Compound	Symmetry	System	Method	Remark	Result
ZrRu2Si	Fm-3m	-	r2SCAN meta-GGA	-	GH 112.7 GPa; E_VRH 291.9 GPa; C11 427.3 GPa; C12 141.7 GPa; C44 96.18 GPa
Rb2HgSe2	I4/mmm	on the lattice of K2HgSe2	DFT (PBEsol)	-	average distance from each atom to its closest neighbor 2.783 Å; mean Rb-site bond distance (CN = 5) 3.334 Å
CsErS2	R-3m	+2.4% biaxial strain in the (0001) plane	PBEsol+SOC	-	largest on-site spin moment 2.591 μB; magnitude of the largest atomic orbital magnetic moment 3.971 μB
ZrHf2CN2	Imm2	-	r2SCAN meta-GGA	-	mass density 11.19 g/cm^3; average distance from each atom to its closest neighbor 2.268 Å; length of lattice vector a 3.243 Å; b-axis length 4.581 Å; cell length c 9.751 Å; mean Hf-site bond distance (CN = 6) 2.285 Å
MoCu2Ag	P4/mmm	-	DFT-LDA	-	density of electronic states g(E) within roughly 0.2 eV on either side of the Fermi level 0.517 states/eV per atom; mean Fermi speed 5.202 10⁵ m/s
MgZrAg	P4/nmm	-	PET-OMat-S (machine-learned potential)	-	ΔEf -0.15 eV/atom
half-Heusler YPtSb	-	-	DFT (PBEsol)	-	direction-averaged hole mass mh (harmonic mean) 0.097 mₑ
Rh3Mg2In	P4/mmm	-	r2SCAN meta-GGA	-	cell volume per atom 15.3 Å³ per atom
CaSnSb2O8	Cmmm	-	DFT (PBEsol)	doubtful: it relaxed to a cell whose proportions differ from the given one's by over 8%	theoretical smallest valence-to-conduction band gap at the same k-point 0.798 eV
Cd2SnPbGe2P2As2	P1	-1.6% biaxial strain in the (100) plane	HSE06 hybrid DFT	-	strain energy 4.165 meV per atom; mean in-plane stress σ∥ (positive = tensile) -1.749 GPa
Cd3HgSTe3	P3m1	-1% uniaxial strain along [11-20]	Stillinger-Weber (force field)	without LO-TO splitting	highest phonon wavenumber at q = 0 (without LO–TO splitting) 337 cm-1
Ag3C3N3TeS2	Cm	-	MVS	-	direction-averaged hole mass mh (harmonic mean) 0.737 mₑ
ScC3O6H3	R3m	-	DFT (PBEsol)	doubtful	direction-averaged hole mass mh (harmonic mean) 1.409 mₑ
Eu4SSe2Te	Cmmm	-	DFT (PBEsol)	-	cell volume per atom 27.2 Å³ per atom
TaPd2	Immm	+1.2% biaxial strain in the (001) plane	HSE06 hybrid DFT	-	frequency of the lowest Γ-point optical mode (negative values denote imaginary frequencies) 116.4 cm-1
SrCu2S2	I4/mmm	-	PBEsol+D3	-	ΔEf -1.05 eV/atom